Simulation summary

formula; space group; system; method; result; lab value
Ni3S2; #155; (10-11) face, 12.2 Å film; PBE; E_surf 0.66 J m⁻²; -
L12 Pt3Zn; -; (111) face, 4.5 Å film; PBEsol; E_surf 1.84 J m⁻²; -
BaSrZr2O6; #225; -; SevenNet-0 (machine-learned potential); "Poisson's ratio (Hill) 0.263; longitudinal wave velocity of the polycrystalline aggregate 7.003 km s⁻¹; vt (polycrystal) 3.973 km s⁻¹; Debye temperature from elastic constants 532.0 K"; -
2H-WTe2; -; two-dimensional structure, 2 layers; HSE06@PBE; computed band-gap energy 1.43 eV; WTe2 (1T'): band gap 0.06 eV (monolayer, film, epitaxial, approximate, spin-orbit gap, STS and ARPES)